According to rev-vdW-DF2, the band of the Mo-N stretch of N bonded to two C and Mo (3 modes per cell) at the reacting site before the step O-Mo(NMe2)3* → O-MoH(NMe2)2* + MeN=CH2 (earlier: Mo(NMe2)4 binds at O-H and loses NMe2 as HNMe2) on hydroxylated α-cristobalite SiO2(101) (single silanols, 4.9 OH/nm²) (cell covering 1.6 square nanometres) (remark: such values missed their lab check in r2SCAN+rVV10; less sure, as it couples to atoms that were held) has a harmonic band position averaged over modes with intensities as weights of 531 cm^-1.